Computed values

At the a collision-limit estimate on r²SCAN-D4//PBE0-D3(BJ) level, the gas-phase reaction Al(NHMe)3 → Al(NHMe)2 + NHMe (remark: not checked against measurements) shows a common logarithm of an upper bound on the high-pressure-limit rate constant in s⁻¹ at 200 °C of -22.5, a common logarithm of an upper bound on the high-pressure-limit rate constant in s⁻¹ at 300 °C of -15.1 and a common logarithm of an upper bound on the high-pressure-limit rate constant in s⁻¹ at 400 °C of -10.0. At the a collision-limit estimate on PBE0-D3(BJ) level, the gas-phase reaction Sb(vinyl)3 → Sb(vinyl)2 + vinyl (remark: not checked against measurements) shows a common logarithm of an upper bound on the high-pressure-limit rate constant in s⁻¹ at 200 °C of -9.5, a common logarithm of an upper bound on the high-pressure-limit rate constant in s⁻¹ at 300 °C of -4.6 and a common logarithm of an upper bound on the high-pressure-limit rate constant in s⁻¹ at 400 °C of -1.1.